r2SCAN meta-GGA gives Y3MnAl3Si2 [P-62m] a calculated band gap of 0.0 eV. TPSS predicts that GaAlSb2 [P63mc] (remark: doubtful: it includes the strain energy of another functional's geometry) has a heat of formation of 0.1 eV/atom. r2SCAN+D3(BJ) predicts that C12H12S4 [P21/c] (under 8 GPa pressure) has a hole effective mass (harmonic mean over directions) of 0.535 m_e. PET-OMat-S (machine-learned potential) gives Co2RhNi2Al5 [Amm2] ((010) plane strained biaxially by -0.5%) an E_strained − E_unstrained of 0.670 meV per atom and a half-trace of the in-plane stress tensor (compression negative) of -1.773 GPa. GGA-PBEsol gives AuBi3O6 [P2/m] a lattice parameter a of 3.941 Å, a lattice parameter b of 5.651 Å, a cell length c of 6.957 Å, a volumetric mass density of 10.02 g/cm3, a mean distance to the closest neighbouring atom of 2.141 Å and a β angle of the conventional unit cell of 100.2 °. optB86b-vdW gives Mn3Se4 [Fd-3m] (remark: not the ground state; doubtful: it includes the strain energy of another functional's geometry) a heat of formation of -0.3 eV/atom. GW (G0W0@PBE) predicts that PdTe2 [P-3m1] has an average DOS within approximately ±0.2 eV of the Fermi level of 0.432 states/eV per atom and a mean carrier speed at the Fermi energy of 5.738 10⁵ m/s. PET-MAD-S 1.6+D3(BJ) (machine-learned potential) predicts that KNaLiCu3P2 [R3m] has a heat of formation of -0.4 eV/atom.